compound  space group  case  method  result
2H-CuScO2  -  -  DFT-r2SCAN  minimum optical phonon frequency ω_min at the Γ point (imaginary modes negative) 54.57 cm⁻¹
HfZrGe2O8  I-4m2  -1.5% biaxial strain in the (001) plane  DFT-PBEsol  minimum optical phonon frequency ω_min at the Γ point (imaginary modes negative) 65.66 cm⁻¹; ε_∞ (isotropic average) 4.414; n_avg (long-wavelength limit, mean over directions) 2.101; birefringence Δn (n_e − n_o) 0.105
ScPb2TaO6  Amm2  -  MACE-MPA-0 (machine-learned potential)  minimum optical phonon frequency ω_min at the Γ point (imaginary modes negative) 38.94 cm⁻¹
In4AuSb5  R3m  -  PET-OMat-S (machine-learned potential)  minimum optical phonon frequency ω_min at the Γ point (imaginary modes negative) 14.76 cm⁻¹
LuBiTi2O6  P4/mmm  -  MACE-MPA-0 (machine-learned potential)  minimum optical phonon frequency ω_min at the Γ point (imaginary modes negative) -171.3 cm⁻¹
Mn4N  P-43m  -  PET-OMat-S (machine-learned potential)  minimum optical phonon frequency ω_min at the Γ point (imaginary modes negative) 120.6 cm⁻¹
ScNbCS  R3m  -  PET-OMAD-S (machine-learned potential)  minimum optical phonon frequency ω_min at the Γ point (imaginary modes negative) 205.7 cm⁻¹
anti-ReO3 Cu3N  -  -3.6% strain along the [001] axis, no transverse cell relaxation  AM05  minimum optical phonon frequency ω_min at the Γ point (imaginary modes negative) 83.06 cm⁻¹
Li2TiMoO6  R3  -  PET-OMAD-S+D3(BJ) (machine-learned potential)  minimum optical phonon frequency ω_min at the Γ point (imaginary modes negative) 170.3 cm⁻¹
Mg3Zn4O7  Imm2  -  rigid-ion Morse (force field)  minimum optical phonon frequency ω_min at the Γ point (imaginary modes negative) 50.54 cm⁻¹
GaAl2F9  P-3m1  -  PET-MAD-S 1.6 (machine-learned potential)  minimum optical phonon frequency ω_min at the Γ point (imaginary modes negative) 57.13 cm⁻¹
CaZn2S2Se  P3m1  -  PET-OMat-S+D3(BJ) (machine-learned potential)  minimum optical phonon frequency ω_min at the Γ point (imaginary modes negative) 18.19 cm⁻¹
LuYAl2O6  P4/mmm  -  MACE-MPA-0 (machine-learned potential)  minimum optical phonon frequency ω_min at the Γ point (imaginary modes negative) -94.50 cm⁻¹
Ge7Sn  P3m1  -  GFN1-xTB (tight binding)  minimum optical phonon frequency ω_min at the Γ point (imaginary modes negative) 32.84 cm⁻¹
ZrSnS4  P-3m1  -  PBE+D3(BJ)  minimum optical phonon frequency ω_min at the Γ point (imaginary modes negative) 30.27 cm⁻¹; ε_∞ (isotropic average) 8.922
PdFeCo3Ni3  P4mm  -  MACE-MPA-0 (machine-learned potential)  minimum optical phonon frequency ω_min at the Γ point (imaginary modes negative) 124.4 cm⁻¹